| compound | symmetry | theory | remark | density of states within about 0.2 eV of the Fermi level [states/eV per atom] |
|---|---|---|---|---|
| RuMoVTa | #216 | PBEsol+SOC | - | 0.519 |
| AlIn4N2Sb3 | #160 | HSE06 | doubtful | 0.144 |